Computed values

TaMo2Ga2B4 in Immm; r2SCAN; heat of formation: -0.5 eV per atom
Ag7MnTiV7O8F32 in P1; HSEsol; heat of formation: -2.4 eV per atom
Pd9Zn9Si2 in P4/mmm; r2SCAN; heat of formation: -0.5 eV per atom
MgCN2 in R-3m; r2SCAN+rVV10; heat of formation: -0.8 eV per atom; vs experiment: formation enthalpy -61 kcal/mol (298 K)